| Compound | System | Theory | Energy relative to the unstrained structure [meV/atom] | Uniaxial stress σ (positive in tension) [GPa] |
|---|---|---|---|---|
| ST12 Ge | ε_[110] = +0.75%, uniaxial | GFN1-xTB (tight binding) | 0.352 | 0.674 |